Computed values

K2ZnO2 (I4/mmm) was studied in GGA-PBE, where its formation energy equals -1.32 eV/atom.